- ReInAl2 (No. 139): DFT-PBEsol lowest zone-center optical phonon frequency (negative if imaginary) 72.44 cm⁻¹
- Na2Pt3Se4 (Fmmm): PET-OMat-S (machine-learned potential) (remark: doubtful: it relaxed to a cell whose proportions differ from the given one's by over 8%; without LO-TO splitting) maximum zone-center phonon frequency (no LO-TO splitting) 231 cm⁻¹
- AlInGa2N2As2 (No. 6): DFT-r2SCAN calculated energy gap 0.19 eV
- Zr2Co (No. 139): PET-OMat-S (machine-learned potential) lowest zone-center optical phonon frequency (negative if imaginary) 140.7 cm⁻¹
- Ge5SSeTe3 (No. 8), +2% biaxial strain in the (001) plane, other dimensions held: PET-OMAD-S (machine-learned potential) lowest zone-center optical phonon frequency (negative if imaginary) 37.51 cm⁻¹
- BaMg3Se4 (P63/mmc): DFT-r2SCAN (remark: without LO-TO splitting) maximum zone-center phonon frequency (no LO-TO splitting) 307 cm⁻¹
- InAl3N2As2 (P3m1): HISS cell volume per atom 17.2 A^3/atom
- Cr6AlGaN2 (No. 225): DFT-PBEsol bulk modulus B0 260 GPa
- Ba2Ca2Zn2Bi3As (No. 8): DFT-r2SCAN hole eff. mass (directional harmonic avg.) 0.172 m₀, largest normal-mode wavenumber at the simulation cell's Brillouin-zone center 211.9 cm⁻¹, formation energy referenced to the Cmc21 phases of BaCaZnBi2 and BaCaZnAs2 29.17 meV/atom
- Sn3GeSe8 (No. 10): r²SCAN+rVV10 bulk modulus B0 34 GPa
- Ga3AlSb3As (No. 6): MACE-MPA-0 (machine-learned potential) bulk modulus B0 51 GPa
- Nb4N2PAs (P-6m2): TM formation energy -0.93 eV per atom
- Nb2TiMo2 (I4/mmm): DFT-PBEsol elastic tensor component C33 278.7 GPa, elastic tensor component C44 54.83 GPa, isotropically averaged Drude plasma energy 6.231 eV, unscreened plasma energy in the basal plane 6.780 eV, free-carrier plasma energy in the c direction 4.953 eV, orientation-averaged ρλ product 6.076 10⁻¹⁶ Ω m²
- Ga2AsSb (No. 156), +2.4% uniaxial strain along [11-20]: MACE-MPA-0 (machine-learned potential) energy difference ΔE with respect to the unstrained lattice 3.164 meV/atom, uniaxial normal stress (compression negative) 1.573 GPa
- CuRh3Al4 (No. 229): DFT-HSE06 electronic density of states near the Fermi level (within about 0.4 eV) 0.341 states/eV per atom, largest normal-mode wavenumber at the simulation cell's Brillouin-zone center 331.3 cm⁻¹
- stannite Cu2HgGeS4 (No. 121): DFT-HSE06 calculated lowest direct band-gap energy E_dir 1.126 eV [measured: Cu2HgGeS4 (high-temperature orthorhombic, Pmn21): band gap = 1.6 eV]